## h-BN in P63/mmc, N on B's site next to N on B's site, at the measured lattice, charge -1, spin 1/2, about C1 symmetry, nucleus: B with 3 N at 1.43 to 1.45 Å, 2.43 Å from the atom with the most spin
r2SCAN on HSE06 geometries results
remark: a lower, rearranged state exists; in a test radical the isotropic part was over 25% off the all-electron value
isotropic ¹¹B hyperfine coupling a: 17.8 MHz
axial ¹¹B hyperfine coupling b (A∥ = a + 2b): 2.11 MHz